Simulation summary

Formula	Space group	Functional	C44 [GPa]
Ni2SeTe	P-3m1	PET-OMat-S (machine-learned potential)	18.30
RuCuAl4	I422	SevenNet-l3i5 (machine-learned potential)	30.14